DFT results

At the HSE06 on r²SCAN geometries level, a Zn atom (bonded to 4 O; 3.86 Å from the defect) at an O vacancy holding one H (charge -1; as H on metal; the missing O was bonded to 2 In and 1 Zn; nearest metals Zn at 1.8 Å, In at 2.3 Å, In at 2.3 Å, Ga at 3.2 Å and Ga at 3.7 Å) in amorphous InGaZnO4 of low density (4.75 g/cm³) (remark: such values missed their lab check; a learned potential made the glass; metals trap two of the electrons, and in HSE06 such forms are almost never as stable as charge +1) shows a C_Q(⁶⁷Zn) of -19.9 MHz.
According to r2SCAN, a Zn atom (bonded to 4 O at 1.92 to 2.15 Å) in a-GaZnO (Ga:Zn = 1:5) (defect-free, quenched sample 1) (remark: such values missed their lab check; a learned potential made the glass) has a C_Q(⁶⁷Zn) of 21.1 MHz and an EFG tensor asymmetry of 0.15.
At the r²SCAN with semicore states level, a Zn atom (bonded to 5 O at 1.89 to 2.49 Å) in amorphous In-Ga-Zn oxide (In:Ga:Zn = 5:1:6) (defect-free, quenched sample 3) (remark: such values missed their lab check; a learned potential made the glass) shows a C_Q(⁶⁷Zn) of 33.0 MHz.
At the r2SCAN level, a Zn atom (bonded to 4 O; 3.69 Å from the defect) at an O vacancy holding two H (charge +2; as one H on metal and a hydroxyl; the missing O was bonded to 1 In, 1 Ga and 2 Zn; nearest metals Ga at 1.9 Å, Zn at 2.0 Å, Zn at 2.2 Å, In at 3.1 Å and Ga at 3.5 Å) in amorphous In-Ga-Zn oxide (In:Ga:Zn = 1:3:6) (remark: such values missed their lab check; a learned potential made the glass) shows a C_Q(⁶⁷Zn) of 18.2 MHz and an EFG tensor asymmetry of 0.39.
According to HSE06 on r²SCAN geometries, a Zn atom (bonded to 4 O; 2.45 Å from the defect) at an O vacancy holding one H (charge +1; as H on metal; the missing O was bonded to 2 Ga and 2 Zn; nearest metals Ga at 1.7 Å, Zn at 2.5 Å, Zn at 2.7 Å, Zn at 3.4 Å and Ga at 3.6 Å) in amorphous Ga-Zn oxide (Ga:Zn = 1:2) (remark: such values missed their lab check; a learned potential made the glass; includes a lasting rearrangement of the glass) has a C_Q(⁶⁷Zn) of 23.7 MHz.
At the r2SCAN level, a Zn atom (bonded to 4 O; 3.78 Å from the defect) at interstitial H (charge -1; as H on metal; nearest metals Zn at 1.7 Å, Zn at 1.8 Å, Ga at 2.2 Å, Zn at 2.9 Å and Zn at 3.1 Å) in a-InGaZnO (In:Ga:Zn = 1:1:2) (remark: such values missed their lab check; a learned potential made the glass; usually not the lowest form at this charge; includes a lasting rearrangement of the glass) shows a C_Q(⁶⁷Zn) of -19.9 MHz and an EFG tensor asymmetry of 0.14.
According to HSE06 on r²SCAN geometries, a Zn atom (bonded to 4 O; 3.90 Å from the defect) (the lower in coupling of 2 such) at interstitial H (charge -1; as H on metal; nearest metals Zn at 1.6 Å, Zn at 1.7 Å, Zn at 2.4 Å, Zn at 2.6 Å and Zn at 3.1 Å) in a-InZnO (In:Zn = 1:5) (remark: such values missed their lab check; a learned potential made the glass; usually not the lowest form at this charge; the sign means little, as η is near 1) has a C_Q(⁶⁷Zn) of -17.8 MHz.
At the LAK on r²SCAN geometries level, a Zn atom (bonded to 4 O at 1.89 to 2.07 Å) in a-InGaZnO (In:Ga:Zn = 1:3:2) (defect-free, quenched sample 1) (remark: such values missed their lab check; a learned potential made the glass) shows a C_Q(⁶⁷Zn) of 22.3 MHz.
According to HSE06 on r²SCAN geometries, a Zn atom (bonded to 4 O; 3.65 Å from the defect) at an O vacancy (charge +2; the missing O was bonded to 2 In, 1 Ga and 1 Zn; nearest metals In at 2.0 Å, Zn at 2.3 Å, Ga at 2.3 Å, In at 2.7 Å and In at 3.4 Å) in a-InGaZnO (In:Ga:Zn = 4:2:3) (remark: such values missed their lab check; a learned potential made the glass; the structure isn't a minimum in HSE06) has a C_Q(⁶⁷Zn) of 30.8 MHz.
According to HSE06 on r²SCAN geometries, a Zn atom (bonded to 4 O; 3.24 Å from the defect) at an O vacancy (charge 0; the missing O was bonded to 1 Ga and 2 Zn; nearest metals Ga at 1.6 Å, Zn at 1.7 Å, Zn at 1.7 Å, Zn at 3.0 Å and Zn at 3.2 Å) in a-InGaZnO (In:Ga:Zn = 5:1:3) (remark: such values missed their lab check; a learned potential made the glass) has a C_Q(⁶⁷Zn) of 26.1 MHz.
At the LAK on r²SCAN geometries level, a Zn atom (neighbours O at 2.05, 2.11, 2.18, 2.23 and 2.26 Å; H at 1.80 Å; nearest metal Zn at 2.86 Å; 1.77 Å from the defect) at an O vacancy holding one H (charge +1; as H on metal; the missing O was bonded to 2 In and 2 Zn; nearest metals Zn at 1.8 Å, In at 2.1 Å, In at 2.5 Å, Zn at 2.6 Å and In at 3.1 Å) in a-InGaZnO (In:Ga:Zn = 3:1:2) (remark: such values missed their lab check; a learned potential made the glass; the sign means little, as η is near 1) shows a C_Q(⁶⁷Zn) of 10.1 MHz and an EFG tensor asymmetry of 0.97.
According to r2SCAN, a Zn atom (bonded to 5 O; 3.28 Å from the defect) at an O vacancy holding one H (charge +1; as H on metal; the missing O was bonded to 1 In, 1 Ga and 2 Zn; nearest metals Ga at 1.8 Å, Zn at 2.0 Å, Zn at 2.4 Å, In at 2.6 Å and Zn at 3.5 Å) in amorphous In-Ga-Zn oxide (In:Ga:Zn = 2:1:3) (remark: such values missed their lab check; a learned potential made the glass) has a C_Q(⁶⁷Zn) of 30.0 MHz and an EFG tensor asymmetry of 0.72.